Task: estimate the HSE06 result for Al4GaN5(100) [I-4] (13.9 Å thick film).
Answer: surface energy 4.31 J/m2

Q: What does PBEsol+D3(BJ) give for Cs3Cl2Br(11-20) [P-3m1] (12.4 Å thick film)?
A: The surface energy is 0.35 J/m2.

Q: What does LDA give for PtCaP(110) [Pmc21] (11.5 Å thick film) (remark: doubtful: it includes the strain energy of another functional's geometry)?
A: The surface energy is 1.43 J/m2.

Q: What does HSE06 give for GaNiPtSc(11-20) [P-6m2] (8.3 Å thick film) (remark: doubtful: it includes the strain energy of another functional's geometry)?
A: The surface energy is 1.62 J/m2.

Q: What does LDA give for BiTi2Zr2Sb(100) [I4mm] (6.0 Å thick film) (remark: doubtful: it includes the strain energy of another functional's geometry)?
A: The surface energy is 1.88 J/m2.

Task: estimate the mBEEF result for In2ZnMg6(10-10) [P-62m] (21.0 Å thick film) (remark: doubtful: it includes the strain energy of another functional's geometry).
Answer: surface energy 0.68 J/m2

Task: estimate the MS1 result for the (100) surface of Ta2Pd [P4/nmm] (8.2 Å film) (remark: doubtful: it includes the strain energy of another functional's geometry).
Answer: surface energy 2.70 J/m2

Task: estimate the r²SCAN result for Ga3Cu3Rh(0001) [P63/m] (6.2 Å thick film).
Answer: surface energy 1.14 J/m2

Q: What does r²SCAN give for Al2Th2C3(010) [Pnnm] (17.3 Å thick film)?
A: The surface energy is 2.13 J/m2.

Task: estimate the r²SCAN result for Sc2GeTe(11-20) [R3m] (5.9 Å thick film) (remark: doubtful: it includes the strain energy of another functional's geometry).
Answer: surface energy 1.22 J/m2

Q: What does r²SCAN give for ZnPdSr2(11-20) [R3m] (4.4 Å thick film)?
A: The surface energy is 0.60 J/m2.

Q: What does r2SCAN+D3(BJ) give for In5Ti4Sc(110) [P4/mmm] (8.5 Å thick film)?
A: The surface energy is 1.43 J/m2.

Task: estimate the HSE06 result for Ac2MgO4(100) [I4/mmm] (9.8 Å thick film).
Answer: surface energy 1.13 J/m2

Task: estimate the PBEsol result for Zr5C4N(010) [Immm] (4.6 Å thick film).
Answer: surface energy 1.89 J/m2

Task: estimate the r²SCAN result for Ni3PtFe4(11-20) [R3m] (5.1 Å thick film).
Answer: surface energy 2.18 J/m2

Q: What does LDA give for SnTi2O6(10-10) [P-31m] (13.0 Å thick film) (remark: doubtful: it includes the strain energy of another functional's geometry)?
A: The surface energy is 2.07 J/m2.